Compound & Space group & Method & g(EF) [per eV per atom] \\
\hline
Pd5CuAu6 intermetallic & Immm & r²SCAN & 0.42 \\
Ti5TaRh4 & P4/mmm & r²SCAN & 0.92 \\
V7Te12 (vanadium telluride) & C2/m & r2SCAN+rVV10 & 0.25 \\
SrCu5Ge2 (strontium copper germanide) & Immm & r²SCAN & 0.36 \\
Li2ZnGe (lithium zinc germanide) & P63/mmc & r²SCAN & 0.078 \\
Au4Zn2AlSn intermetallic & R-3m & r²SCAN & 0.31 \\
Au2AgIn intermetallic & I-4m2 & r²SCAN & 0.28 \\
Ni2Pt2Cu intermetallic & Immm & r²SCAN & 0.75 \\